Formula; Case; Method; Remark; Vertical transition level for charge -2 to -1 above the VBM of 4H-SiC [eV]; Relaxation energy after the vertical transition from charge -2 to -1 [eV]; ΔQ between the relaxed geometries of charge states -1 and -2 [amu^½ Å]
interstitial C near the interface of SiO2 on the polar faces of 4H-SiC; 3.3 Å into the amorphous SiO2 from interface 1, the Si face, (0001), of 4H-SiC against SiO2, bonded to 1 O + 1 Si at charge +2, bonded to 1 O + 2 Si at charge -2; HSE06; "one site in one model; one charge is only metastable; includes a wider rearrangement of the stack; this method missed its lab check"; 2.77; 1.25; 2.7